First-principles data

Pd2La2O5 (space group P42/m, no. 84), F replacing O (F_O), on the 2e position, fractional coordinates 0, 0, 0.25
functional: r2SCAN with HSE06 band edges
remark: further charges may be stable
unpaired electron count at charge +1: 0.00
unpaired electron count at charge 0: 1